Calculated properties

formula; space group; system; functional; remark; result
α-cristobalite SiO2(101) with a single-silanol surface concentration of 4.9 × 10¹⁴ cm⁻²; -; "reaction O-AlMeCl* + N2H4 → O-AlCl(NHNH2)* + CH4 (co-reactant's ligand exchange; following O-H* + AlMe2Cl → O-AlMeCl* + CH4; the grafted Al is bonded to one O and one OH of the surface), slab area 1.63 nm² per cell"; HSE06-D3(BJ)//r2SCAN+rVV10 with a CCSD(T) cluster correction; not checked against measurements; "reaction energy from separated reactants to separated products -0.79 eV; energy of reaction with all products still adsorbed, relative to the isolated reactants -0.97 eV; desorption energy of the gas-phase product 0.18 eV"
an extra Mg atom in amorphous Ru70Ta30; -; relaxed from the largest voids, mean over sites; DFT (r2SCAN); "this method missed its lab check; a learned potential made the glass; other atoms move most in some hops; some hops don't start from their lowest state; single hops understate the barrier to diffusion"; single-hop diffusion barrier, easiest hop 1.74 eV
thermal ALD of Rh on Rh(100) using sequential pulses of CpRh(cod), O2 and H2; -; doses: 10 Pa for 2 s then 100 Pa for 10 s then 100 Pa for 10 s, with 5 s purges, cod: 1,5-cyclooctadiene; a mean-field microkinetic model on r2SCAN+rVV10//rev-vdW-DF2 (worse than guessing on published processes); "this model missed its lab check; the model has no sink for the precursor's carbon, so any that stays limits growth; saturation is unsure, as dense layers rebuild the surface"; T_min of the ALD window (scan range 50–400 °C) 175 °C
additional yttrium atom in an amorphous SiOCN matrix containing 11% hydrogen; -; q = 0, ensemble mean over amorphous models, lowest-energy site in each; PBEsol on r2SCAN geometries; "not checked against measurements; the glass is a bond-switching model; charge or spin leaves the guest in some cells"; "formation energy in the Y-rich limit (bulk Y reference) -0.11 eV; solution energy relative to a free Y atom -4.72 eV"
4H-SiC; P63mc; B on Si's site next to Mg on Si's site, 4H polytype, charge -2, spin 1/2, on the quasi-cubic site of Si and the quasi-cubic site of Si, about C1 symmetry, nucleus: Mg with 4 C at 2.07 to 2.20 Å, part of the defect, 2.2 Å from the atom with the most spin; hybrid DFT (HSE06); -; "²⁵Mg nuclear quadrupole coupling constant 14.4 MHz; ηQ 0.17; net unpaired spin inside the atomic Voronoi polyhedron 0.063 electrons; local p-channel spin population (PAW-sphere projection) 0.017 electrons; d-orbital spin population in the atom's PAW sphere 0.006 electrons"
amorphous InGaZnO4 cooled from the melt at 270 K/ps; -; metal atom (of those within 4 Å) whose 1s level changes most at interstitial H (charge +1); DFT (r2SCAN); "such values missed their lab check; a learned potential made the glass; some sites include a lasting rearrangement of the glass"; "average magnitude of C_Q(⁶⁷Zn) over 13 such Zn sites 33.5 MHz; minimum magnitude of the ⁶⁷Zn quadrupolar coupling constant C_Q over 13 sites where that atom is Zn 16.1 MHz; largest absolute ⁶⁷Zn NQCC (C_Q) of 13 sites with Zn in that position 52.2 MHz; spread (1 s.d.) in the absolute value of the nuclear quadrupole coupling constant C_Q of ⁶⁷Zn among 13 sites where the atom is zinc 12.2 MHz; average absolute quadrupolar coupling constant C_Q of Zn-67, 8 sites bonded to 4 O 28.2 MHz"
AlRh; Pm-3m; vacancy-mediated In diffusion, substitutional on the Al site, paired with V_Al; RPBE on r2SCAN geometries; not checked against measurements; Eb(solute–vacancy), with Eb > 0 for attraction 0.18 eV
γ-InSe (R3m) with N on 3.12% of the Se sites (5.3×10²⁰ cm⁻³); -; bulk layered crystal, periodic array of neutral dopants, site beside 3 In (in its layer's upper half, along z), at the undoped r2SCAN+rVV10 lattice, site symmetry 3m, no spin-orbit coupling; TASK on r2SCAN+rVV10 geometries; "not checked against measurements; another form is close in energy, and other methods may prefer it; its carriers are neither clearly free nor bound"; "shift of the conduction band minimum on doping, referenced to the host atomic cores -0.061 eV; fraction of spectral weight preserved at the conduction band edge 96 %; N contribution to the conduction band minimum 1.7 %; Ec(minority spin) − Ec(majority spin) 0.020 eV"
amorphous In-Ga-Zn oxide (In:Ga:Zn = 2:1:2); -; In atom (bonded to 5 O at 2.03 to 2.21 Å), defect-free, quenched sample 5; r2SCAN with semicore states; "such values missed their lab check, which had only other elements; a learned potential made the glass"; quadrupole coupling constant C_Q of ¹¹⁵In 246 MHz
reaction of RhCl(CO)2 with HBr to form RhBr(CO)2 and HCl in the gas phase; -; -; CCSD(T)//ωB97X-D3(BJ); the same calculation in ωB97M-V missed its lab check on transition metals' reaction enthalpies; ΔH_rxn at 298 K -20.5 kJ mol⁻¹
missing oxygen atom near the interface of o-HfO2(100) on a-Al2O3; -; 0.1 Å from interface 2 in a-Al2O3, coordinated by 2 Al and 2 Hf; hybrid DFT (HSE06); "one site in one model; a metastable level; this method missed its lab check"; "ε(+1/0) above the valence band of orthorhombic-phase HfO2 4.08 eV; (+1/0) CTL below the CBM of orthorhombic HfO2 1.95 eV; ε(+1/0) − E_VBM, a-Al2O3 3.59 eV; (+1/0) charge transition level below the CBM of amorphous Al2O3 1.85 eV"
bare diamond(100), with symmetric dimers (2×1); -; etch step XeF2(g) → F (on 1 C) + XeF (on 1 C) (XeF2 breaking its Xe-F bond), 1.01 nm² cell; r2SCAN+rVV10; r2SCAN+rVV10's magnetism here may be an artefact; "fluorine–xenon separation in the transition state for the bond that breaks 2.15 Å; transition-state imaginary frequency ν‡ (lower limit) 307 1/cm"
Re; P63/mmc; F interstitial migration; PBEsol on rescaled r2SCAN geometries; "not checked against measurements; reaching this path from the most stable site may cost more"; "migration energy Em along [001] excluding zero-point energy 0.89 eV; migration energy Em along [001] including r2SCAN ZPE 0.83 eV"
ZrHfO4; Pc; defect pair of Al at the Zr position and F at the O position, polar orthorhombic phase, Hf and Zr in alternate (001) planes, charge +1, spin 1/2, on the O site with 2 Hf and 1 Zr at a mean 2.11 Å, about C1 symmetry, nucleus: O with 2 Zr at 2.00 to 2.25 Å and 1 Hf at 2.13 Å, 2.78 Å from the atom with the most spin; hybrid DFT (HSE06); a lower, rearranged state exists; "smallest-magnitude principal value of the ¹⁷O hyperfine tensor -0.68 MHz; principal component of A(¹⁷O) with the second-largest magnitude -0.85 MHz; ¹⁷O HFC principal value Aii (greatest in magnitude) -17.5 MHz; core correction A1c to the ¹⁷O Fermi-contact hyperfine coupling 4.57 MHz"
ZrSi2; Cmcm; dissolved Pt, rich limits set by the pure elements or spontaneous vacancies, ignoring other compounds; DFT (r2SCAN); "this method missed its lab check; this route is in doubt"; "activation energy for Zr-vacancy-mediated diffusion at equilibrium under Zr-rich conditions, referenced to the most stable site 10.45 eV; activation energy for Zr-vacancy-mediated diffusion at equilibrium under Si-rich conditions, referenced to the most stable site 6.49 eV"
monoclinic HfO2; P21/c; defect pair of La at the Hf position and a H interstitial, charge -2, C1 symmetry, local vibrational mode: the highest of 3; DFT (r2SCAN); -; fraction of the mode's kinetic energy localized on the defect's H atom 0.97
β-Si3N4(0001) with 6.0 NH2 and 6.0 NH per nm²; -; "C atom (in a molecule with no bond to the surface; bonded to 3 H and C; one of 12 alike) of intact adsorbed Hf(OtBu)4, coverage 0.67 per nm²"; PBEsol ΔSCF on r2SCAN+rVV10 geometries; not checked against measurements; core-level C 1s binding-energy shift (relative to C bonded to 3 H and C in gaseous Hf(OtBu)4) -0.76 eV
HfAl3; I4/mmm; freestanding 0.94-nm-thick (112)-oriented thin film, D022-type, 4 atomic planes; DFT (r2SCAN); -; "relaxed interlayer distance between layers 1 and 2 from the top 2.328 Å; relaxed interlayer distance between layers 2 and 3 from the top 2.362 Å; relaxed interlayer distance between layers 3 and 4 from the top 2.328 Å"
TiRu; Pm-3m; Mg at the Ru position; PBEsol on r2SCAN geometries; not checked against measurements; dissolution energy of Mg with elemental bulk Mg and Ru as reference states 2.20 eV
bare Ta(110); -; "surface Ta atom (bonded to 10 Ta, and to Cl of the adsorbate; 0.1 Å above the adsorbate-free surface's top heavy atom; one of 4 alike) beside reacted SiHCl3 (split into ClSi (on Ta), H (on Ta) and 2 × Cl (on Ta)), coverage 0.81 per nm²"; PBEsol ΔSCF on r2SCAN+rVV10 geometries; "its lab check passed, but had no case like this; other products may be lower"; "Ta 4f7/2 binding energy (referenced to the Fermi level, calibrated to one measured line) 22.02 eV; tantalum 4f7/2 core-electron binding energy shift (ΔCEBE) from the same level in the substrate 0.45 eV"
Cl at the coincidence interface of Cu(111) with W(110); -; one solute atom per 1.11 nm², matched at 10:8 surface cells, rotated by 5.3°, W strained by -0.3% and -2.3%; DFT (r2SCAN); "this method missed its lab check; an idealized interface, with no sites tried inside the W; the conductor would break within itself first"; "Rice-Wang embrittlement energy per solute atom, signed negative for embrittlers and positive for cohesion enhancers, solute ending up on the Cu fracture surface -3.63 eV; W_sep(segregated) − W_sep(clean), solute on the Cu free surface -0.53 J/m2"
clean (0001) surface of hexagonal La2O3; -; "surface O atom (bonded to 3 La, and to C of the adsorbate; 0.4 Å above the adsorbate-free surface's top heavy atom) beside intact adsorbed acetylacetone (enol), adsorbate coverage of 0.83 per nm²"; PBEsol ΔSCF on r2SCAN+rVV10 geometries; "its lab check passed, but had no case like this; the substrate's O line converged slowly; at best metastable, as a reacted form is lower; a little less sure, as it converged slowly"; oxygen 1s core-electron binding energy shift (ΔCEBE) from the same level in the substrate 1.91 eV
amorphous In-Ga-Zn oxide (In:Ga:Zn = 1:3:6); -; "O atom (bonded to 1 In and 2 Zn; to 1 In, 1 Ga and 2 Zn without the defect; 3.18 Å from the defect) at interstitial H (charge -1; as H on metal; nearest metals Zn at 1.6 Å, Zn at 1.8 Å, Zn at 2.6 Å, Ga at 2.9 Å and Ga at 3.4 Å)"; HSE06 on r2SCAN geometries; "such values missed their lab check; a learned potential made the glass; usually not the lowest form at this charge; includes a lasting rearrangement of the glass"; NQCC C_Q for ¹⁷O -2.96 MHz
C-type Sc2O3; -; Ag interstitial; r2SCAN with HSE06 band edges; "a lower state may be missing; the guest may have taken a host atom's site; less sure for a partly filled d or f shell; the host's gap may be too narrow"; "(+/-) transition level above the valence band 4.56 eV; (+/-) transition level below the conduction band 1.14 eV"
amorphous HfO2 on amorphous InGaZn4O7; -; "Zn atom (bonded to 3 O at 1.86 to 1.91 Å; 2.9 Å from the defect's centre; 5.9 Å into the amorphous InGaZn4O7 from the interface) at an O vacancy (charge +2; 5.5 Å into the amorphous InGaZn4O7 from the interface) in a stack"; PBEsol ΔSCF on HSE06 geometries; "atoms' shifts narrowly missed their lab check; one small model of the interface; includes a wider rearrangement of the stack"; "XPS binding-energy shift of Zn 2p from the same atom's defect-free value 1.18 eV; initial-state Zn 2p binding energy shift relative to the same atom in the defect-free structure 1.30 eV; core-hole screening contribution to the Zn 2p shift with respect to the same atom in the absence of the defect -0.12 eV"
gas-phase protolysis SiH(N(CH3)2)3 + N2H4 → SiH(N(CH3)2)2(NHNH2) + HN(CH3)2; -; -; ωB97X-D3(BJ); -; "entropy change of the reaction at 298 K and 1 bar 16.0 J/(mol K); ΔZPE of reaction 1.4 kJ mol⁻¹"
Ta4N5; I4/m; Fe at the Ta position; DFT (r2SCAN); -; "Bader charge on Fe 1.26 e; local magnetic moment on Fe 3.38 μB; V_rel -0.8 Å3; closest Fe-N contact 2.02 Å"
non-crystalline In-Ga oxide of metal composition In:Ga = 1:5; -; "In atom (with a share of the trapped electrons; neighbours O at 2.14, 2.22, 2.23 and 2.31 Å; nearest metal Ga at 2.74 Å; 2.18 Å from the defect) at an O vacancy (charge 0; the missing O was bonded to 1 In and 2 Ga; nearest metals Ga at 1.6 Å, Ga at 2.1 Å, In at 2.2 Å, Ga at 3.0 Å and Ga at 3.3 Å)"; HSE06 ΔSCF on r2SCAN geometries; "not checked against measurements; a learned potential made the glass"; In 3d core-level shift (CLS) from the mean In binding energy in the pristine film -0.27 eV
the gas-phase protolysis TiCl4 + CH3SH → Ti(CH3S)Cl3 + HCl; -; -; CCSD(T)//ωB97X-D3(BJ); "the same calculation in ωB97M-V missed its lab check on activation energies; its basis overbinds saddles with such heavy atoms, so the barrier is probably too low"; ΔH‡ (298 K, singlet path, vs. separated reactants) 77.9 kJ mol⁻¹
GaN; -; defect pair of Fe at the Ga position and In at the Ga position, charge +1, spin 2, about Cs symmetry, nucleus: Ga with 4 N at 1.93 to 1.96 Å, 3.24 Å from the atom with the most spin, mean of 2 alike; hybrid DFT (HSE06); -; "⁶⁹Ga quadrupole coupling constant 11.4 MHz; ηQ 0.75; net unpaired spin inside the atomic Voronoi polyhedron 0.014 electrons; PAW-sphere s spin population of the atom 0.003 electrons; local p-channel spin population (PAW-sphere projection) 0.011 electrons; d-orbital spin population in the atom's PAW sphere 0.001 electrons"
Ni at the coincidence interface of Ru(0001) with N-terminated WC-type TaN(0001); -; substituting on the most open Ru site, one solute atom per 1.01 nm², matched at 16:13 surface cells, rotated by 13.9°, TaN strained by 2.2% and 2.2%; DFT (r2SCAN); "not checked against measurements; an idealized interface, with no sites tried inside the TaN"; segregation energy relative to a substitutional site in bulk Ru (negative = favorable segregation) 0.00 eV
epi-Si0.5Ge0.5 on (001) Si with no strain relaxation; -; "interstitial H (charge +1; at the interface; nearest its centre are H at 0.0 Å, Si at 1.6 Å and Ge at 1.7 Å) in a stack"; PBEsol on HSE06 geometries; "atoms' shifts narrowly missed their lab check; one small model of the interface"; "defect-induced Si 2p BE shift in the initial-state approximation (one atom, 1.6 Å from the defect center) 0.68 eV; defect-induced Ge 2p BE shift in the initial-state approximation (one atom, 3.1 Å from the defect center) 0.34 eV; defect-induced Ge 2p BE shift in the initial-state approximation (one atom, 3.2 Å from the defect center) 0.35 eV"